DFT results

| compound | symmetry | lab value | theory | remark | formation energy per atom [eV/atom] |
|---|---|---|---|---|---|
| AgNi₃Al₄ | P4/mmm | - | AM05 | - | -0.48 |
| Mg3Pd4Hg2 | P-3m1 | - | MACE-MPA-0 (machine-learned potential) | - | -0.47 |
| Mg₂CuAlTe₄ | I4̄2m | - | HSE06 | - | -0.76 |
| SrCl2 | P63/mmc | SrCl2 (Fm-3m): formation enthalpy = -2.862 eV/atom (298 K) | HSE06 | - | -2.46 |
| PuSe | Pm-3m | - | PBEsol | - | -1.54 |
| LiAlSe₂ (lithium aluminum selenide) | I4̄2d | - | PBEsol | - | -1.05 |
| LaNbCo₄ | F4̄3m | - | TM | - | 0.14 |
| HfTiAsP | P6₃mc | - | PBEsol | - | -1.23 |
| CuGaSnSe₄ | Imma | - | r²SCAN | - | -0.44 |
| TlMgBiI6 | P312 | - | LDA | doubtful: it includes the strain energy of another functional's geometry | -0.99 |
| Nb₂RuMo | P4/mmm | - | HSE06 | doubtful: it includes the strain energy of another functional's geometry | -0.37 |
| Lu₃NiAl₃Ge₂ | P6̄2m | - | PBEsol | - | -0.76 |